Calculated properties

Q: What does r2SCAN+rVV10 give for RuO4 adsorbed on a full inhibitor layer of 1-hexyne (bound by BuCCH → C6H9* + ½ H2; 5.6 per nm²) on clean (100) surface of TiN (1.78 nm² supercell) (remark: it binds more strongly between the inhibitors; its electronic state is in doubt; the adsorbed precursor is ionized, so this holds only at about one per cell)?
A: The shortest distance from the molecule's Ru to an inhibitor's H is 3.05 Å, the height of the precursor's Ru above the undisturbed layer's top heavy atom is 2.1 Å and the net Bader charge of the adsorbed molecule is -0.43 e.